formula	symmetry	case	functional	remark	result
LiNbO2	R3m	-	r²SCAN	-	mean phonon frequency (Li) 334 cm-1; mean phonon frequency (Nb) 293 cm-1; mean phonon frequency (O) 466 cm-1
CrP₄	C2/c, No. 15	-	r²SCAN	-	mean on site force constant (Cr) 240 N/m; mean on site force constant (P) 228 N/m
apatite-type NaSr₃Gd(PO₄)₃F	-	-	r²SCAN	-	rms displacement along one axis at 298 K (Na) 0.124 Å; rms displacement along one axis at 298 K (Sr) 0.087 Å; rms displacement along one axis at 298 K (Gd) 0.071 Å; rms displacement along one axis at 298 K (P) 0.072 Å; rms displacement along one axis at 298 K (O) 0.101 Å; rms displacement along one axis at 298 K (F) 0.136 Å
CaAl₂S₄	Cccm, No. 66	-	r²SCAN	without LO-TO splitting	highest zone-center phonon frequency 525 cm⁻¹
Zn₄(P₂S₆)₃	C2/m, No. 12	-	r²SCAN and r²SCAN+rVV10	-	static dielectric constant 6.5
Bi₂S₃	R-3c, No. 167	-	r²SCAN+SOC	The undoped crystal's own electrons and holes change the coefficient by 10 μV/K or more up to 10¹⁸ per cm³ at 600 K and up to 10¹⁹ at 900 K, and the second set's often at heavier doping and lower temperature too. Those values hang on the gap, and on giving electrons and holes the same relaxation time. r2SCAN usually makes a gap too narrow. HSE06 gives these bands a gap of 0.86 eV	undoped conductivity over relaxation time (600 K) 0.017 ×10¹⁸ per Ω m s; undoped conductivity over relaxation time (900 K) 0.24 ×10¹⁸ per Ω m s
Mg₃NiO₄	Pm-3m, No. 221	XPS Ni 2p3/2 signal	r²SCAN+U	-	binding energy from the valence band top 855.85 eV
La₃Y₁₃O₂₄	C2, No. 5	positive charge carriers (holes)	HSE06+SOC	-	highest power factor over relaxation time (300 K) 6.2 ×10¹⁰ W/(m K² s); highest power factor over relaxation time (600 K) 7.2 ×10¹⁰ W/(m K² s); highest power factor over relaxation time (900 K) 8.1 ×10¹⁰ W/(m K² s)
HfSnS₄	P2/m, No. 10	-	r²SCAN+rVV10	-	vibrational free energy (50 K) 37 meV/atom; vibrational free energy (100 K) 33 meV/atom; vibrational free energy (200 K) 16 meV/atom; vibrational free energy (298 K) -12 meV/atom; vibrational free energy (600 K) -138 meV/atom; vibrational free energy (1000 K) -364 meV/atom
MgCrF5	C2/c	-	r²SCAN+U	has imaginary modes	most imaginary phonon frequency -51 cm-1; highest phonon frequency 751 cm-1; highest longitudinal phonon frequency at gamma 751 cm-1
Sr₆TeSe₃S₂	C2/m, No. 12	positive charge carriers (holes)	r²SCAN+SOC	-	highest power factor over relaxation time (300 K) 4.1 ×10¹⁰ W/(m K² s); highest power factor over relaxation time (600 K) 11 ×10¹⁰ W/(m K² s); highest power factor over relaxation time (900 K) 16 ×10¹⁰ W/(m K² s)
NiSi₃P₄	I-42m, No. 121	free carriers (electrons)	r²SCAN+SOC	The undoped crystal's own electrons and holes change the coefficient by 10 μV/K or more up to 10¹⁹ per cm³ at 600 K and up to 10²⁰ at 900 K, and the second set's often at heavier doping and lower temperature too. Those values hang on the gap, and on giving electrons and holes the same relaxation time. r2SCAN usually makes a gap too narrow. HSE06 gives these bands a gap of 0.90 eV	Seebeck coefficient at 300 K (doping 1e+18 per cm³) -517 μV/K; Seebeck coefficient at 300 K (doping 1e+19 per cm³) -322 μV/K; Seebeck coefficient at 300 K (doping 1e+20 per cm³) -151 μV/K; Seebeck coefficient at 300 K (doping 1e+21 per cm³) -52 μV/K